Formula & Symmetry & Case & Theory & Remark & Result \\
\hline
indium arsenide & - & substitutional Mn on the In site (MnIn), with 25% manganese & LDA & - & net spin moment of the cell 4 μB; largest spin moment on one atom 3.339 μB \\
δ′-dititanium nitride & I4₁/amd, No. 141 & substitutional Si on the Ti site (SiTi), with 2.78% silicon & r2SCAN & - & density of states within about 0.4 eV of the Fermi level 0.467 states/eV per atom \\
Mn₂CrSrF₈ & Cmmm, No. 65 & - & MS0 & not the ground state & largest spin moment on one atom 4.637 μB \\
Co₄MgGe₆ & I4̄2m, No. 121 & (001) surface, film thickness 12.9 Å & r2SCAN & - & density of states within about 0.2 eV of the Fermi level 0.363 states/eV per atom \\